First-principles data

LDA+SOC run on tetragonal Ca3Ru2Au (P4/mmm) finished: density of states within about 0.2 eV of the Fermi level = 0.930 states/eV per atom, largest spin moment on one atom = 0.836 μB, largest orbital moment on one atom, in size = 0.047 μB